Simulation summary

compound; symmetry; system; functional; result
tetragonal Pb2Lu(101) slab; I4/mmm, #139; t_film = 3.6 Å; r2SCAN; "mean nearest-neighbour distance 3.274 angstrom; film thickness (nucleus to nucleus) 2.407 angstrom; shortest interatomic distance d_min 3.220 angstrom"
trigonal PtCo4Ir(10-10) slab; P-3m1, #164; t_film = 11.3 Å; PBEsol; "mean nearest-neighbour distance 2.422 angstrom; film thickness (nucleus to nucleus) 9.917 angstrom; shortest interatomic distance d_min 2.313 angstrom"
RhPt8Pd2; C2/m; (001) surface, 11.9 Å film; r2SCAN; "mean nearest-neighbour distance 2.692 angstrom; film thickness (nucleus to nucleus) 10.94 angstrom; shortest interatomic distance d_min 2.612 angstrom"
Pd8Te; I4/mmm; (110) surface, 11.7 Å film; r2SCAN; "mean nearest-neighbour distance 2.725 angstrom; film thickness (nucleus to nucleus) 9.792 angstrom; shortest interatomic distance d_min 2.684 angstrom"
rhombohedral SnInAg(11-20) slab; R3m, #160; t_film = 8.4 Å; r2SCAN; "mean nearest-neighbour distance 2.828 angstrom; film thickness (nucleus to nucleus) 7.316 angstrom; shortest interatomic distance d_min 2.770 angstrom"
TaMo2Si6; C2/m; (100) surface, 11.8 Å film; r2SCAN; "mean nearest-neighbour distance 2.514 angstrom; film thickness (nucleus to nucleus) 11.40 angstrom; shortest interatomic distance d_min 2.313 angstrom"
hexagonal Zr2BTe(11-20) slab; P63/mmc, #194; t_film = 9.0 Å; PBEsol; "mean nearest-neighbour distance 2.462 angstrom; film thickness (nucleus to nucleus) 7.963 angstrom; shortest interatomic distance d_min 2.299 angstrom"
cubic plutonium dodecaboride(001) slab; Fm-3m, #225; t_film = 7.4 Å; PBEsol; "mean nearest-neighbour distance 1.743 angstrom; film thickness (nucleus to nucleus) 5.968 angstrom; shortest interatomic distance d_min 1.633 angstrom"
tetragonal Ni3Ge(100) slab; I4/mmm, #139; t_film = 5.4 Å; r2SCAN; "mean nearest-neighbour distance 2.407 angstrom; film thickness (nucleus to nucleus) 3.722 angstrom; shortest interatomic distance d_min 2.375 angstrom"
orthorhombic SnRh5(010) slab; Cmmm, #65; t_film = 17.4 Å; r2SCAN; "mean nearest-neighbour distance 2.694 angstrom; film thickness (nucleus to nucleus) 15.39 angstrom; shortest interatomic distance d_min 2.662 angstrom"
AgCuSnTe3; P21/m; (010) surface, 6.4 Å film; PBEsol; "mean nearest-neighbour distance 2.634 angstrom; film thickness (nucleus to nucleus) 5.088 angstrom; shortest interatomic distance d_min 2.510 angstrom"
tetragonal AlNi7(100) slab; I4/mmm, #139; t_film = 3.5 Å; r2SCAN; "mean nearest-neighbour distance 2.372 angstrom; film thickness (nucleus to nucleus) 2.050 angstrom; shortest interatomic distance d_min 2.335 angstrom"
Ti4SiBi2; I4/mcm; (101) surface, 6.6 Å film; r2SCAN; "mean nearest-neighbour distance 2.596 angstrom; film thickness (nucleus to nucleus) 5.704 angstrom; shortest interatomic distance d_min 2.481 angstrom"
orthorhombic Mo2W4Nb(100) slab; Fmm2, #42; t_film = 7.9 Å; r2SCAN; "mean nearest-neighbour distance 2.571 angstrom; film thickness (nucleus to nucleus) 6.348 angstrom; shortest interatomic distance d_min 2.478 angstrom"
monoclinic In2Rb2As2O(010) slab; C2/m, #12; t_film = 6.4 Å; HSE06; "mean nearest-neighbour distance 2.471 angstrom; film thickness (nucleus to nucleus) 4.800 angstrom; shortest interatomic distance d_min 2.007 angstrom"
tetragonal Pt8Co(100) slab; I4/mmm, #139; t_film = 16.5 Å; PBEsol; "mean nearest-neighbour distance 2.669 angstrom; film thickness (nucleus to nucleus) 14.91 angstrom; shortest interatomic distance d_min 2.602 angstrom"
Sn2Lu; -; film, in (001) orientation,, ~8 Å thick, outermost Lu replaced by Y; PBEsol; "mean nearest-neighbour distance 3.004 angstrom; thickness t measured between outermost atomic centres 6.647 angstrom; nearest-neighbour separation between a substitutional atom and the host film 3.073 angstrom"
Ni2Nb; -; film, in (001) orientation,, film thickness ~11 Å, plane indexed on the ordered lattice, Ti replacing the outermost Nb atoms; PBEsol; "mean nearest-neighbour distance 2.461 angstrom; thickness t measured between outermost atomic centres 8.758 angstrom; nearest-neighbour separation between a substitutional atom and the host film 2.512 angstrom"
rhombohedral AlCu4Pt3(11-20) slab; R3m, #160; t_film = 6.8 Å; r2SCAN; "mean nearest-neighbour distance 2.479 angstrom; film thickness (nucleus to nucleus) 5.952 angstrom; shortest interatomic distance d_min 2.371 angstrom"
NiCo2Ta; -; film, in (0001) orientation,, film thickness ~12 Å, plane indexed on the ordered lattice, Ru replacing the outermost Co atoms; PBEsol; "mean nearest-neighbour distance 2.502 angstrom; thickness t measured between outermost atomic centres 10.54 angstrom; nearest-neighbour separation between a substitutional atom and the host film 2.557 angstrom"
monoclinic ordered SrS0.25Se0.75(010) slab; P2/c, #13; t_film = 8.7 Å; HSE06; "mean nearest-neighbour distance 2.972 angstrom; film thickness (nucleus to nucleus) 6.600 angstrom; shortest interatomic distance d_min 2.899 angstrom"
Na4HgP2; R-3m; (11-20) surface, 9.9 Å film; PBEsol; "mean nearest-neighbour distance 2.631 angstrom; film thickness (nucleus to nucleus) 7.353 angstrom; shortest interatomic distance d_min 2.381 angstrom"
monoclinic lithium platinate(010) slab; C2/m, #12; t_film = 9.0 Å; r2SCAN; "mean nearest-neighbour distance 1.979 angstrom; film thickness (nucleus to nucleus) 7.844 angstrom; shortest interatomic distance d_min 1.847 angstrom"
Pd2NbZr3; -; film, in (110) orientation,, around 10 Å thick, {110} surface in the parent cubic setting, substitutional Pt on the outermost Pd sites; PBEsol; "mean nearest-neighbour distance 2.750 angstrom; thickness t measured between outermost atomic centres 7.552 angstrom; nearest-neighbour separation between a substitutional atom and the host film 2.687 angstrom"
hexagonal BiBaLi(11-20) slab; P63/mmc, #194; t_film = 9.9 Å; HSE06; "mean nearest-neighbour distance 3.015 angstrom; film thickness (nucleus to nucleus) 7.528 angstrom; shortest interatomic distance d_min 2.690 angstrom"
hexagonal Ga2RhSr6(10-10) slab; P-62m, #189; t_film = 7.6 Å; r2SCAN; "mean nearest-neighbour distance 3.164 angstrom; film thickness (nucleus to nucleus) 6.677 angstrom; shortest interatomic distance d_min 3.109 angstrom"
tetragonal Pt2HfSi2(100) slab; I4/mmm, #139; t_film = 7.9 Å; r2SCAN; "mean nearest-neighbour distance 2.431 angstrom; film thickness (nucleus to nucleus) 6.747 angstrom; shortest interatomic distance d_min 2.322 angstrom"
ScPt2Zn2Ga2; R-3m; (0001) surface, 6.9 Å film; r2SCAN; "mean nearest-neighbour distance 2.614 angstrom; film thickness (nucleus to nucleus) 5.464 angstrom; shortest interatomic distance d_min 2.526 angstrom"
trigonal Mo2TiSiC4(11-20) slab; P3m1, #156; t_film = 6.6 Å; r2SCAN; "mean nearest-neighbour distance 1.906 angstrom; film thickness (nucleus to nucleus) 5.404 angstrom; shortest interatomic distance d_min 1.789 angstrom"
Cu3V2O8; -; (001) film, about 12 Å thick, with S for the outermost O; PBEsol; "mean nearest-neighbour distance 1.840 angstrom; thickness t measured between outermost atomic centres 11.80 angstrom; nearest-neighbour separation between a substitutional atom and the host film 2.185 angstrom"
AlZnIr2; -; film, in (110) orientation,, ~13 Å thick, outermost Ir replaced by Co; PBEsol; "mean nearest-neighbour distance 2.517 angstrom; thickness t measured between outermost atomic centres 10.73 angstrom; nearest-neighbour separation between a substitutional atom and the host film 2.438 angstrom"
cubic AlY3(111) slab; Pm-3m, #221; t_film = 8.2 Å; r2SCAN; "mean nearest-neighbour distance 3.267 angstrom; film thickness (nucleus to nucleus) 5.685 angstrom; shortest interatomic distance d_min 3.182 angstrom"